| compound | system | method | remark | closest barium–fluorine distance, charge state +1 [Å] | magnitude of the Ba displacement from its lattice site for defect charge +1 [Å] | closest barium–fluorine distance, charge state -1 [Å] | magnitude of the Ba displacement from its lattice site for defect charge -1 [Å] |
|---|---|---|---|---|---|---|---|
| fluorite CaF₂ | Ba dopant on a Ca site | DFT-HSE06 | this charge state isn't settled | 2.50 | 0.06 | 2.55 | 0.13 |